PET-OMAD-S (machine-learned potential) predicts that Hf2CB (R-3m) has a heat of formation of -0.70 eV/atom.